r²SCAN+rVV10 gives a single Mn adatom on Cu(110) an energy change on exchange with a surface atom of -0.137 eV.